a single hafnium solute atom on a substitutional site 3.1 Å below the (100) surface of tungsten was studied in BEEF-vdW on rescaled rev-vdW-DF2 geometries (remark: the same calculation in rev-vdW-DF2 missed its lab check on pure metals), where its substitution energy of Hf for W relative to bulk Hf and bulk W equals -0.16 eV and its energy of the impurity at this site relative to the same kind of site 4.6 Å deep (negative means more stable here) equals -0.37 eV.

Al in place of one Si atom 0.3 Å below the Si-terminated C49-TiSi2(021) surface (axes a < c < b) was studied in RPBE on rescaled rev-vdW-DF2 geometries (remark: the same calculation in rev-vdW-DF2 missed its lab check on pure metals; the real surface would probably be partly covered by its own adatoms), where its substitution energy of Al for Si relative to bulk Al and bulk Si equals 0.32 eV and its energy of the impurity at this site relative to the same kind of site 5.1 Å deep (negative means more stable here) equals 0.18 eV.

one Ta-for-Si substitution 0.5 Å deep in tetragonal MoSi2(112) with Si termination was studied in rev-vdW-DF2 (remark: this method missed its lab check on pure metals), where its substitution energy of Ta for Si relative to bulk Ta and bulk Si equals 1.30 eV and its energy of the impurity at this site relative to the same kind of site 4.4 Å deep (negative means more stable here) equals -0.27 eV.

N in place of one Si atom 0.3 Å below the Ni/Si-terminated NiSi(111) surface (axes b < a < c, N relaxes off the site) was studied in rev-vdW-DF2 (remark: this method missed its lab check on pure metals), where its substitution energy E_sub with NH3 gas minus 3/2 H2 as the N reservoir and solid Si as the Si reservoir equals 1.79 eV and its energy of the impurity at this site relative to the same kind of site 4.9 Å deep (negative means more stable here) equals -2.05 eV.

Within rev-vdW-DF2, the P_Rh substitutional defect 0.8 Å beneath the Si-terminated MnP-type RhSi(011) surface (axes b < a < c, P relaxes off the site) (remark: this method missed its lab check on pure metals; metastable, as the impurity lies lower away from the site) is found to have a substitution energy E_sub with PH3 gas minus 3/2 H2 as the P reservoir and solid Rh as the Rh reservoir of 1.39 eV.

Within rev-vdW-DF2, W in place of one Ti atom 2.2 Å below the Ti(0001) surface (remark: this method missed its lab check on pure metals; magnetic, but relaxed without spin) is found to have a substitution energy of W for Ti relative to bulk W and bulk Ti of 0.57 eV.

Within BEEF-vdW on rescaled rev-vdW-DF2 geometries, one N-for-Al substitution 5.4 Å deep in Al3Ti(110) with Al termination (N relaxes off the site) (remark: the same calculation in rev-vdW-DF2 missed its lab check on pure metals) is found to have a substitution energy E_sub with NH3 gas minus 3/2 H2 as the N reservoir and solid Al as the Al reservoir of 1.73 eV.

one N-for-Si substitution 2.7 Å deep in IrSi(011) with Si termination (axes b < a < c, N relaxes off the site) was studied in BEEF-vdW on rescaled rev-vdW-DF2 geometries (remark: the same calculation in rev-vdW-DF2 missed its lab check on pure metals), where its substitution energy E_sub with NH3 gas minus 3/2 H2 as the N reservoir and solid Si as the Si reservoir equals 4.55 eV and its energy of the impurity at this site relative to the same kind of site 4.5 Å deep (negative means more stable here) equals -0.64 eV.

Within rev-vdW-DF2, Sn in place of one Al atom 5.8 Å below the Al-terminated RuAl(100) surface (remark: this method missed its lab check on pure metals) is found to have an impurity formation energy E_form for Sn in place of Al, relative to the elemental solids α-Sn and Al of 1.34 eV.

Within rev-vdW-DF2, Zr in place of one Ni atom 0.2 Å below the Al/Ni-terminated NiAl(110) surface (remark: this method missed its lab check on pure metals) is found to have a substitution energy of Zr for Ni relative to solid Zr and ferromagnetic bulk Ni of 1.05 eV and an energy of the impurity at this site relative to the same kind of site 4.2 Å deep (negative means more stable here) of -1.44 eV.

Within rev-vdW-DF2, one Cu-for-Si substitution 1.5 Å deep in CoSi2(111) with Si termination (Cu relaxes off the site) (remark: this method missed its lab check on pure metals; the thin clean slab is slightly more stable with its upper planes slid) is found to have a substitution energy of Cu for Si relative to bulk Cu and bulk Si of 1.17 eV and an energy of the impurity at this site relative to the same kind of site 6.1 Å deep (negative means more stable here) of -0.06 eV.

Within BEEF-vdW on rescaled rev-vdW-DF2 geometries, one In solute atom at a top-plane substitutional site of the Rh(211) stepped surface (remark: the same calculation in rev-vdW-DF2 missed its lab check on pure metals) is found to have a substitution energy E_sub with InH3 gas minus 3/2 H2 as the In reservoir and solid Rh as the Rh reservoir of -3.90 eV and an energy of the impurity at this site relative to the same kind of site 4.5 Å deep (negative means more stable here) of -1.73 eV.

Within r2SCAN+rVV10 on rescaled rev-vdW-DF2 geometries, a single Sb_Al defect in the first atomic layer of RhAl(110) (Al/Rh termination) (remark: the same calculation in rev-vdW-DF2 missed its lab check on pure metals) is found to have a substitution energy E_sub with SbH3 gas minus 3/2 H2 as the Sb reservoir and solid Al as the Al reservoir of -1.50 eV and an energy of the impurity at this site relative to the same kind of site 4.3 Å deep (negative means more stable here) of -3.06 eV.

the IrAl(110) slab with one Si atom substituted at the Al site 4.4 Å below its Al/Ir-terminated surface was studied in r2SCAN+rVV10 on rescaled rev-vdW-DF2 geometries (remark: the same calculation in rev-vdW-DF2 missed its lab check on pure metals), where its substitution energy of Si for Al relative to bulk Si and bulk Al equals 1.08 eV.

Within BEEF-vdW on rescaled rev-vdW-DF2 geometries, one Hf-for-Si substitution 4.2 Å deep in TaSi2(10-12) with Si termination (remark: the same calculation in rev-vdW-DF2 missed its lab check on pure metals) is found to have a substitution energy of Hf for Si relative to bulk Hf and bulk Si of 1.62 eV.

Within RPBE on rescaled rev-vdW-DF2 geometries, a single platinum solute atom on a substitutional site 2.2 Å below the (111) surface of iridium (remark: the same calculation in rev-vdW-DF2 missed its lab check on pure metals) is found to have a substitution energy of Pt for Ir relative to bulk Pt and bulk Ir of 0.28 eV and an energy of the impurity at this site relative to the same kind of site 4.4 Å deep (negative means more stable here) of 0.06 eV.